First-principles data

a Ge vacancy near the interface of GeO2 on Ge(001), 5.1 Å into the Ge from interface 1, at a site bonded to 4 Ge by TASK (remark: one site in one model; not converged with the cell's size; the same calculation in HSE06 missed its lab check) → 0/-1 trap level above the germanium valence band edge 0.10 eV, -1/-2 trap level above the germanium valence band edge 0.24 eV